Simulation summary

Crystal & Symmetry & Functional & Remark & Result \\
\hline
Mg3Y & Pm-3m & PET-MAD-S 1.6 (machine-learned potential) & without LO-TO splitting & highest zone-center phonon 222 cm⁻¹ \\
CdHg2S2Se & R3m & PBEsol+D3(BJ) & - & volume 25.5 Å³ per atom \\
MgZn2Se2Te & Cmc21 & PET-OMat-S (machine-learned potential) & - & formation energy -0.80 eV per atom \\
Sr$_{2}$LaTaSe$_{6}$ & R$\bar{3}$ & r2SCAN meta-GGA & - & hole mass (harmonic mean over directions) 0.382 m_e \\